First-principles data

crystal; symmetry; case; theory; remark; result; measured
PtNiCu₆; P4/mmm; -; DFT-PBEsol; -; "C33 236.0 GPa; C44 108.9 GPa; Poisson's ratio from the Hill-averaged bulk and shear moduli 0.353; polycrystalline longitudinal elastic wave velocity v_l 5.012 km/s; polycrystalline shear wave velocity 2.390 km/s; Debye temperature (elastic) 353.1 K"; -
Ga₄Te₃Se; P3m1; biaxially strained by +2.25% in the (0001) plane, cell otherwise fixed; PBE+D3(BJ); doubtful: the gap is so narrow that the bands may be inverted; directionally averaged hole effective mass (harmonic mean) 0.222 m_0; -
VNi₃Te₈; -; isolated sheet, biaxial in-plane strain ε = +0.75%; DFT-PBEsol; -; "nearest-neighbor distance averaged over all atoms 2.551 Å; thickness excluding van der Waals radii 3.302 Å; shortest center-to-vertex distance in the Ni coordination polyhedron 2.517 Å; largest Ni–ligand distance in the first coordination shell 2.576 Å"; -
Ge₃Sn; Cmmm; -; MACE-MPA-0 (machine-learned potential); without LO-TO splitting; highest Γ-point phonon frequency 158 cm^-1; -
BaSrV₂O₆; P6̄m2; -; DFT-PBE; -; largest local spin magnetic moment μ_spin 0.219 Bohr magnetons; -
BAlAsSb; Pmm2; -; DFT-PBEsol; -; "density of states at the Fermi energy 0.053 states/eV per atom; Hill shear modulus 47.54 GPa; E_Hill 119.2 GPa"; -
Si₅Ge₂Sn₃; R3m; pressurized to 1.5 GPa; DFT (LDA); -; volume 23.1 Å^3/atom; -
SrZrO₃ (SZO); P4mm; -; DFT-PBEsol; -; ΔE_f -3.37 eV/atom; SrZrO3 (Pnma): formation enthalpy = -1767.3 kJ/mol, or -3.6634 eV/atom (298 K)
NbTi2S6; P-3m1; at 3 GPa; LAK; -; computed E_g 0.00 eV; -
HfMnB; P6̄2m; -; MACE-MPA-0 (machine-learned potential); -; "Hill shear modulus 126.2 GPa; E_Hill 319.9 GPa; C11 408.9 GPa; C12 159.1 GPa; C13 151.5 GPa; C33 330.4 GPa"; -
Zr2S3Se; P3m1; -; SevenNet-l3i5+D3(BJ) (machine-learned potential); -; ΔE_f -1.54 eV/atom; -
W₃VS₇Se; P3m1; -; rev-vdW-DF2; -; "a-axis lattice constant 3.185 Å; cell parameter along the c axis 24.66 Å; ρ_calc 6.944 g/cm3; nearest-neighbor distance averaged over all atoms 2.412 Å"; -